{"compound": "TiYAl2O6", "space_group": "P-3m1", "system": "sheared by +2.25% between the [1-100] and [0001] axes", "method": "WC", "magnetic moment [Bohr magnetons per atom]": 0.10}
{"compound": "Mn2Fe4CdPb", "space_group": "R-3m", "method": "GGA-PBEsol", "magnetic moment [Bohr magnetons per atom]": 1.83}
{"compound": "CrMn3O8", "space_group": "C2/m", "system": "[001] axis strained uniaxially by -0.8%", "method": "optB88-vdW", "magnetic moment [Bohr magnetons per atom]": 0.09}
{"compound": "BaTi2HfO6", "space_group": "R32", "system": "pressurized to 9 GPa", "method": "GGA-PBE", "magnetic moment [Bohr magnetons per atom]": 0.13}
{"compound": "FeIrPdNi", "space_group": "Pmmm", "method": "PW91", "magnetic moment [Bohr magnetons per atom]": 1.21}
{"compound": "KMgNiO6I", "space_group": "P312", "system": "+3.6% equibiaxial strain in (0001), other strain components zero", "method": "HSEsol", "magnetic moment [Bohr magnetons per atom]": 0.20}
{"compound": "NiSc", "space_group": "Pm-3m", "system": "on the lattice of NiTi", "method": "rSCAN", "magnetic moment [Bohr magnetons per atom]": 0.00}
{"compound": "Ba2ZrRuO6", "space_group": "Fm-3m", "system": "-1% biaxial strain in the (001) plane", "method": "GGA-PBEsol", "magnetic moment [Bohr magnetons per atom]": 0.20}
{"compound": "CaCo4O8", "space_group": "R-3m", "method": "GGA-PBE", "magnetic moment [Bohr magnetons per atom]": 0.16}
{"compound": "VAl3N", "space_group": "Pm-3m", "system": "in the VFe3N lattice", "method": "revPBE", "magnetic moment [Bohr magnetons per atom]": 0.17}
{"compound": "VMn2Si2P10", "space_group": "C2/c", "method": "GGA-PBE", "magnetic moment [Bohr magnetons per atom]": 0.12}
{"compound": "SrMn2Ge2O8", "space_group": "P1", "method": "r²SCAN", "magnetic moment [Bohr magnetons per atom]": 0.61}
{"compound": "Fe2SbTe", "space_group": "P-6m2", "system": "+1.6% [0001] uniaxial strain, lateral dimensions fixed", "method": "GGA-PBEsol", "magnetic moment [Bohr magnetons per atom]": 0.59}
{"compound": "lithium manganese phosphate (LiMnPO4)", "space_group": "Pnma", "method": "WC", "remark": "not the ground state", "magnetic moment [Bohr magnetons per atom]": 0.71}
{"compound": "ordered MnZr0.5Ti0.5O3", "space_group": "R3", "system": "[1-100] axis strained uniaxially by +1.5%", "method": "PBE+U", "magnetic moment [Bohr magnetons per atom]": 0.00}
{"compound": "K6NiO4", "space_group": "P6_3mc", "method": "PBE+U", "magnetic moment [Bohr magnetons per atom]": 0.18}
{"compound": "CoNiO2", "space_group": "P2/m", "system": "(100) plane strained biaxially by +1.6%", "method": "GGA-PBE", "magnetic moment [Bohr magnetons per atom]": 0.00}
{"compound": "Fe2Mn2PdNi", "space_group": "Cm", "system": "on the lattice of Fe2Pt2PdNi", "method": "DFT-LDA", "remark": "doubtful", "magnetic moment [Bohr magnetons per atom]": 1.83}
{"compound": "CaCoP2O7", "space_group": "P-1", "method": "PBE+U", "magnetic moment [Bohr magnetons per atom]": 0.00}
{"compound": "ordered Cd2MnS1.5Se1.5", "space_group": "P3m1", "method": "PBEsol0", "magnetic moment [Bohr magnetons per atom]": 0.83}
{"compound": "Ti3VO8", "space_group": "Cm", "system": "-3% biaxial strain in the (001) plane", "method": "DFT-LDA", "magnetic moment [Bohr magnetons per atom]": 0.08}
{"compound": "MnAl4", "space_group": "Im-3m", "method": "GGA-PBEsol", "magnetic moment [Bohr magnetons per atom]": 0.00}
{"compound": "cobalt chloride (CoCl2)", "system": "sheet, uniaxial strain εxx = -1.5%, x ∥ shortest lattice vector", "method": "PW91", "magnetic moment [Bohr magnetons per atom]": 1.00}
{"compound": "Sr2TiRuO6", "space_group": "P4/mbm", "method": "WC", "magnetic moment [Bohr magnetons per atom]": 0.15}
{"compound": "TiGa2AlP4", "space_group": "Pm", "system": "in the InGa2AlP4 lattice", "method": "DFT-LDA", "magnetic moment [Bohr magnetons per atom]": 0.00}
{"compound": "CaMnO2", "space_group": "C2/m", "method": "BLYP", "magnetic moment [Bohr magnetons per atom]": 0.00}
{"compound": "Hg2Re2O7", "space_group": "Fd-3m", "method": "revPBE", "magnetic moment [Bohr magnetons per atom]": 0.12}
{"compound": "VNbSe4", "space_group": "P-6m2", "method": "vdW-DF-cx", "magnetic moment [Bohr magnetons per atom]": 0.14}
{"compound": "Fe4AsPCl2", "space_group": "P4mm", "method": "DFT-LDA", "magnetic moment [Bohr magnetons per atom]": 1.09}
{"compound": "Na2FeO2F", "space_group": "P-3m1", "method": "PBE+U", "magnetic moment [Bohr magnetons per atom]": 0.00}
{"compound": "VSiC2", "space_group": "P3m1", "system": "spins ferromagnetic", "method": "GGA-PBEsol", "magnetic moment [Bohr magnetons per atom]": 0.14}
{"compound": "FeNiBAs", "space_group": "Pm", "system": "pressurized to 6 GPa", "method": "GGA-PBE", "remark": "doubtful: the cell isn't fully relaxed", "magnetic moment [Bohr magnetons per atom]": 0.25}